Calculated properties

At the r2SCAN (our DFT code, on a learned potential's structure, mesh ang: 32) level, a Σ13(320) grain boundary in Rh with S in hole 1 and P for its roomy atom and P for its tight atom shows an E_seg per defect of -1.39 eV and a γGB of -0.98 J m⁻². According to HSE06 (our DFT code, on a learned potential's structure, coarse mesh), a Σ5(310) grain boundary in W with a vacancy at the tight site has an E_seg per defect of -3.85 eV. At the r2SCAN (VASP, on a learned potential's structure, cutoff ev: 450, mesh ang: 32) level, the (110) twist grain boundary (Σ = 3) of Cu with its lattice site of large atomic volume left vacant shows an E_seg per defect of -0.0898 eV and a γGB of 1.471 J m⁻². According to r2SCAN meta-GGA, a Σ11(113) grain boundary in Rh with B for its tight atom has an E_seg per defect of -0.39 eV, a γGB of -0.0200 J m⁻² and an excess volume per unit area of 0.659 angstrom. According to PET-MAD (a learned potential), a (11-22) Ru GB with O solute in interstitial void 2 has an E_seg per defect of -0.2 eV and an excess volume per unit area of 0.434 angstrom. At the LDA (Quantum ESPRESSO, on a learned potential's structure, mesh ang: 32) level, a Σ3(111) grain boundary in Mo with S in hole 1 shows an E_seg per defect of -2.00 eV and a γGB of 0.12 J m⁻². According to PET-MAD (a learned potential), the P-doped W Σ13(510) GB (interstitial site 3) has an E_seg per defect of -2.05 eV, a γGB of 0.94 J m⁻² and an excess volume per unit area of 0.760 angstrom. According to r2SCAN meta-GGA, a Σ5(210) grain boundary in copper with carbon segregated to interstitial site 2 has an E_seg per defect of -0.928 eV, a γGB of -0.0338 J m⁻², an excess volume per unit area of 0.698 angstrom and a GB resistance-area product (RA) of 0.975 fΩ m². At the r2SCAN (VASP, on a learned potential's structure, cutoff ev: 450, grain ang: 14, mesh ang: 32, relaxed ang: 10, semicore: True) level, the C-decorated Mo Σ5(310) grain boundary (2-fold cell, one C atom in interstitial void 1 and one in void 2) shows an E_seg per defect of -1.98 eV and a γGB of -0.16 J m⁻². According to LDA (Quantum ESPRESSO, on a learned potential's structure), a Σ27(115) grain boundary in Ir with P in hole 1 and H in hole 3 has an E_seg per defect of -1.77 eV and a γGB of 0.37 J m⁻². At the r2SCAN (our DFT code, on a learned potential's structure, mesh ang: 32) level, the Mo Σ9(114) GB with O substituted at the compressed site shows an E_seg per defect of -1.95 eV. According to r2SCAN (our DFT code, on a learned potential's structure, mesh ang: 32), a Σ11(113) GB in molybdenum with its expanded site and its compressed site both vacant has an E_seg per defect of -3.09 eV and a γGB of 2.055 J m⁻². At the HSE06 (our DFT code, on a learned potential's structure, mesh ang: 24) level, a Σ5(310) grain boundary in tungsten with carbon segregated to interstitial site 1 shows an E_seg per defect of -2.84 eV and a γGB of -0.29 J m⁻². According to r2SCAN (our DFT code, on a learned potential's structure, mesh ang: 32), a Σ11(332) grain boundary in molybdenum with host atoms replaced by oxygen at the most spacious site and by sulfur at the most crowded site has an E_seg per defect of -1.65 eV. According to r2SCAN meta-GGA, Ru (10-14) GB (form 2) + tight-site vacancy has an E_seg per defect of -2.32 eV, a γGB of 2.185 J m⁻², an excess volume per unit area of 0.293 angstrom and a GB resistance-area product (RA) of 0.612 fΩ m². At the r2SCAN meta-GGA level, a Σ = 19 (331) boundary in copper with oxygen occupying interstice 1 and sulfur substituting for the small-volume boundary atom shows an E_seg per defect of -0.65 eV and an excess volume per unit area of 1.76 angstrom.